Simulation summary

Crystal; Space group; Method; SiGe–SnGe mixing energy (F-43m endmembers as reference) [meV atom⁻¹]
cubic ordered Sn0.125Si0.375Ge0.5; P-43m; PBEsol; 36.44